Computed values

trigonal ArCCl2Cr2 (P-3m1)
functional: r2SCAN+rVV10
formation energy: -0.73 eV per atom

trigonal CaCu4S4Sr (P-3m1)
functional: DFT-r2SCAN
formation energy: -1.09 eV per atom

monoclinic As2BaCaHg (C2/m)
functional: r2SCAN+rVV10
formation energy: -0.97 eV per atom

alpha-quartz silica (P3221), no spin
functional: DFT-r2SCAN
formation energy: -3.02 eV per atom
experiment: SiO2 (α-quartz, P3121): formation enthalpy = -911 kJ/mol (298 K)

GeSbI2 (R-3m)
functional: r2SCAN+rVV10
formation energy: -0.22 eV per atom

trigonal Ca2N2Pa (P-3m1)
functional: vdW-DF-cx
formation energy: -1.25 eV per atom

orthorhombic F6KMgMo (Pmma)
functional: DFT-r2SCAN
formation energy: -3.13 eV per atom

V2O5 (P4/nmm)
functional: r2SCAN+U
formation energy: -2.29 eV per atom
experiment: V2O5 (Pmmn): formation enthalpy = -373 kcal/mol (298 K)

NaBF4 (Cc)
functional: DFT-PBE
formation energy: -2.92 eV per atom
experiment: NaBF4 (Cmcm): formation enthalpy = -1844.7 kJ/mol (298 K)

LaBiIrO6 (Pc)
functional: DFT-r2SCAN
formation energy: -1.75 eV per atom

orthorhombic RbSb3Zn3 (Fmmm)
functional: r2SCAN+rVV10
formation energy: -0.20 eV per atom

tetragonal Br5InRb2 (I4mm)
functional: HSEsol
formation energy: -1.44 eV per atom

rhombohedral Er2GaRh3 (R-3m)
functional: DFT-r2SCAN
formation energy: -0.96 eV per atom

tetragonal C4V5 (I4/m)
functional: DFT-r2SCAN
formation energy: -0.62 eV per atom

Li2SnO3 (C2/m)
functional: r2SCAN+U
formation energy: -2.13 eV per atom

In3TiCl2F4 (P4/mmm)
functional: r2SCAN+U
formation energy: -2.17 eV per atom